Formula, Space group, System, Functional, Remark, Result
low-density a-InGaZnO4 model with ρ = 5.53 g·cm⁻³, -, "In atom (bonded to 6 O at 2.10 to 2.28 Å), defect-free, melt-quenched sample 8", LAK on r2SCAN geometries, "such values missed their lab check, which had only other elements; a learned potential made the glass", ¹¹⁵In NQCC (C_Q) -129 MHz
first transition state in the aqueous cleavage of the Si-C bond of Si(OH)F2-CH3 (a cluster model of a low-k organosilicate) by water, -, "3 further explicit waters, in pure water, associative path; at this point: Si-O forms", ωB97M-V/SMD//B3LYP-D4, -, Wiberg bond index (WBI) for the Si-C bond to the departing group 0.84; intrinsic atomic orbital partial charge on the central silicon atom 1.94 e; partial charge on the leaving carbon from intrinsic atomic orbital analysis -0.94 e; Si-O Wiberg bond order (forming bond) 0.10
gas-phase EI fragmentation HfOBr2 + e⁻ → [HfOBr]⁺ + Br + 2e⁻, -, -, PBE0-D3(BJ)//ωB97X-D3(BJ), not checked against measurements, thermodynamic threshold energy at 0 K 11.89 eV
decomposition of adsorbed Al(CH3CH(CH2)CH3)F2 to adsorbed AlF2 and CH3CH(CH2)CH3 on aluminum-terminated RuAl(100), -, -, optB88-vdW//rev-vdW-DF2, this method puts whole depositions too far uphill, "reaction energy E_rxn, non-interacting separate adsorbates 0.76 eV"
second intermediate in the aqueous cleavage of the Si-H bond of Si(GeH3)2(OH)-H (a cluster model of SiGe) by F⁻, -, "3 further explicit waters, etchant at 1 mol/L, associative path; at this point: with the bond broken and a new group on the center", ωB97M-V/SMD//B3LYP-D4, -, intrinsic atomic orbital partial charge on the central silicon atom 1.19 e; partial charge on the leaving hydrogen from intrinsic atomic orbital analysis -0.64 e; Wiberg bond index of the newly formed Si–F bond 0.58
cubic Cu, No. 225, Cd substituting for Cu at an extrinsic stacking fault (ESF) on (111), r2SCAN, this method missed its lab check, "change in fault energy per 1% of sites, estimated for a dilute random solid solution -2.5 mJ/m²"
splitting of the Si–Si linkage in Si(SiH3)F2-SiH3 (a molecular model of silicon) by the combined action of two HF in water, -, "3 additional explicit water molecules, 1 M preassociated etchant, associative pathway", ωB97M-V/C-PCM//B3LYP-D4, this method missed its lab check, Gibbs free energy of the reactant complex relative to the separated reactants at 25 °C 37.2 kJ mol⁻¹; free energy of the Si–F bond-forming transition state TS1 relative to the isolated reactants at 25 °C 40.5 kJ mol⁻¹; ΔG of the adduct intermediate with respect to the separate reactants at 25 °C 40.6 kJ mol⁻¹; Gibbs free energy of TS2 (Si–Si cleavage with 3 H transfers) relative to the separated reactants at 25 °C 106.0 kJ mol⁻¹; Gibbs free energy change from the separated reactants to the product complex at 25 °C -103.3 kJ mol⁻¹
one Pd atom on a free-standing GaS monolayer missing one S atom from its upper face, -, -, HSE06+rVV10 on r2SCAN+rVV10 geometries, "not checked against measurements; from below, a trap on the path costs more to leave", "through-layer migration barrier for an atom landing on the upper face, relative to its landing site 2.95 eV; penetration barrier from below, relative to the landing site 0.42 eV"